Computed values

Eliashberg theory (on r2SCAN's linear response, with PBEsol's spin-orbit correction) predicts that CoTe5 (space group #164) (spin-orbit: if heavy) has a clean-limit coherence length (r2SCAN, with any SOC correction) of 138 nm and an electron–phonon coupling constant times mean square phonon energy (r2SCAN, including any spin–orbit correction) of 107 meV². MPB, on r2SCAN with the gap of HSE06 gives MgBe2AlN3 (space group #160) a shortest wavelength with anomalous dispersion in a waveguide of 496 nm. r2SCAN+rVV10 predicts that BSF (space group #186) (temperature: 300, grain: 20) has a lattice thermal conductivity along the most conductive direction at room temperature (BTE, r2SCAN) of 25.03 W/mK, a r2SCAN-BTE orientationally averaged lattice thermal conductivity at room temperature in the isotopically pure limit of 17.49 W/mK, a Γ_4ph/Γ_total of heat-carrying phonons at room temperature (r2SCAN, BTE) of 22.6 %, a phonon MFP at 50% of cumulative κL at room temperature from the Boltzmann transport equation with r2SCAN of 30.0 nm, a phononic thermal conductivity κph parallel to the crystallographic a axis at room temperature from the BTE at the r2SCAN level of 25.03 W/mK and a component of the lattice thermal conductivity tensor along b at room temperature (DFT-r2SCAN, BTE) of 25.03 W/mK. HSE06 hybrid DFT predicts that DyBiO3 (space group R3c) (remark: 4f levels left out) has a computed smallest direct gap of 4.70 eV. DD-r2SCANH gives Li2ScAlS4 (space group #5) an excess of the smallest direct bandgap over the fundamental bandgap at the DD-r2SCANH level of 0.00 eV. r2SCAN+rVV10 gives the (0001) surface of BiSnTe3 (space group #148) an ionization energy of 5.17 eV. r2SCAN+rVV10 gives TlSn2AsTe2 (space group #164) a mass per unit volume of 7.27 g/cm³, a ΔE vs. competing phases of 41 meV per atom, a cohesive energy per atom of 3.07 eV atom⁻¹ and a total DOS at the Fermi energy of 0.41 per eV per atom. phonons alone in r2SCAN, at 300 K predicts that Zr2Al5Si (space group P-4m2) (spin-orbit: if heavy) has a phonon-limited electrical resistivity at room temperature of 15.18 μΩ·cm and a conduction-electron mean free path at room temperature calculated with r2SCAN plus any correction for spin-orbit interaction of 18.9 nm. r2SCAN meta-GGA gives Nb2O3F3 (space group I213) a vF (rms) of 3.97 10⁵ m/s, a Drude plasma frequency for E ∥ a of 2.24 eV, an ωp,b of 2.24 eV and a ħω_p,c of 2.24 eV. DFT (PBEsol) gives Ti3Re2Ge3 (space group #193) a hardening of the highest Raman-active phonon for 1% linear compression of 18.0 cm^-1. r2SCAN+rVV10 gives RuPtIn2 (space group #225) a net magnetic moment μ of 0.00 μB/atom. r2SCAN+U gives SrMn(CO3)2 (space group #163) a modulus of elasticity in shear of 29 GPa and a Young's modulus of 79 GPa.